formula  method  remark  result
Mg-doped CuAlO2 (10^20.5 cm⁻³) grown at 350 °C with an anion share of 0.5 and a Cu share of 1  VASP (PBEsol with hybrid band edges)  -  log10 of the compensating charge concentration in cm⁻³ 12.61
GaP:Mg (N_Mg = 10^15.5 cm⁻³, T_growth = 600 °C, anion share = 0.7)  VASP (PBEsol)  an upper limit  log10 of the compensating charge concentration in cm⁻³ 12
GaAs:Mg (N_Mg = 10^17.9 cm⁻³, T_growth = 600 °C, anion share = 0.5)  VASP (PBEsol)  an upper limit  log10 of the compensating charge concentration in cm⁻³ 12
Si with 40% Ge, doped with 10^20 cm⁻³ B, grown at 750 °C  VASP (PBEsol with hybrid band edges)  an upper limit  log10 of the compensating charge concentration in cm⁻³ 12
Si:B (N_B = 10^19.4 cm⁻³, T_growth = 900 °C)  HSE (25% exact exchange in Si, 33% in Ge) defect energies with mass action  an upper limit  log10 of the compensating charge concentration in cm⁻³ 12
Cu2O:N (N_N = 10^15.2 cm⁻³, T_growth = 450 °C, anion share = 1)  VASP (PBEsol)  -  log10 of the compensating charge concentration in cm⁻³ 12.69
GaAs, doped with 10^19.5 cm⁻³ Be, grown at 1000 °C with anion share 0.4  VASP (PBEsol with hybrid band edges)  -  log10 of the compensating charge concentration in cm⁻³ 16.31; thermodynamic supersaturation -0.353 eV
MoS2:Ta (N_Ta = 10^19 cm⁻³, T_growth = 700 °C, anion share = 0.1)  VASP (PBEsol with hybrid band edges)  an upper limit  log10 of the compensating charge concentration in cm⁻³ 12
tantalum-doped WS2 with a dopant concentration of 10^20.7 cm⁻³, annealed at 425 °C after growth at 600 °C, an anion share of 0.7 and a hydrogen partial pressure of 10^−3.5 bar  VASP (PBEsol)  hydrogen from H2 or its compound with the anion, whichever gives it the lower chemical potential; an upper limit  log10 of the compensating charge concentration in cm⁻³ 12
GaSb incorporating 45% GaAs and 10^17.8 zinc atoms per cm³, grown at 700 °C with anion share 0.5 under a hydrogen pressure of 10^−1 bar and subsequently heat-treated at 450 °C  Ours   (r2SCAN)  an upper limit  log10 of the compensating charge concentration in cm⁻³ 12
SnS:Na (N_Na = 10^18.41 cm⁻³, T_growth = 300 °C, anion share = 1)  VASP (PBEsol with hybrid band edges)  an upper limit  log10 of the compensating charge concentration in cm⁻³ 12
WSe2:Nb (N_Nb = 10^20.7 cm⁻³, T_growth = 650 °C, anion share = 0.3)  VASP (PBEsol)  an upper limit  log10 of the compensating charge concentration in cm⁻³ 12
silicon–germanium with 5% germanium content, grown at 700 °C and doped with aluminum to 10^16.1 atoms/cm³  VASP (PBEsol)  an upper limit  log10 of the compensating charge concentration in cm⁻³ 12
Ge:Ga (N_Ga = 10^20.07 cm⁻³, T_growth = 800 °C)  Ours   (r2SCAN)  an upper limit  log10 of the compensating charge concentration in cm⁻³ 12
GaAs:Zn (N_Zn = 10^19.5 cm⁻³, T_growth = 550 °C, anion share = 0.3)  Ours   (r2SCAN)  an upper limit  log10 of the compensating charge concentration in cm⁻³ 12
SnS grown at 250 °C (anion share 1) with Tl at a doping level of 10^19.25 cm⁻³  Ours   (r2SCAN)  an upper limit  log10 of the compensating charge concentration in cm⁻³ 12